Compound & Space group & Functional & Remark & Energy of formation [eV per atom] \\
\hline
CsRbAuAs & Ama2 & AM05 & doubtful: it includes the strain energy of another functional's geometry & -0.43 \\